compound	case	method	remark	defect level (0/-2) above the valence band edge of monolayer MoS2 [eV]	(0/-2) transition level below the conduction band minimum of monolayer MoS2 [eV]	defect level (0/-2) above EV of a-HfO2 [eV]	Ec − E(0/-2), amorphous HfO2 [eV]
interstitial O near the interface of amorphous HfO2 on monolayer MoS2	0.1 Å into the monolayer MoS2 from interface 2, bonded to 3 Hf at charge +2, bonded to 3 Hf at charge -2	HSE06+D3(BJ)	one site in one model; includes a wider rearrangement of the stack; the defect moves or rebonds away from this site; its depth differs with its charge; this method missed its lab check	1.95	0.17	2.85	2.70